cesium cadmium protactinium oxide Cs3Cd2PaO6 in P-3m1 by r2SCAN -> electron band mass 1.10 m0
LiAgPo in F-43m by r2SCAN+rVV10 -> electron band mass 0.03 m0
Zn2MoO4(TeO3) in P2_1 by r2SCAN -> electron band mass 3.30 m0
CaFe2O4 (monocalcium ferrite) in Pmmn by r2SCAN+U -> electron band mass 2.40 m0